Simulation summary

Crystal & Case & Theory & Remark & e²qQ/h of ²⁷Al [MHz] & N↑ − N↓ in the atom's Voronoi cell [electrons] \\
\hline
w-aluminum nitride & vacancy on the aluminum sublattice paired with sulfur replacing nitrogen, charge +1, spin 3/2, about Cs symmetry, nucleus: Al with 4 N at 1.88 to 1.90 Å, 1.88 Å from the atom with the most spin & PBEsol on HSE06 geometries & the ground state is unsure & 3.36 & -0.002 \\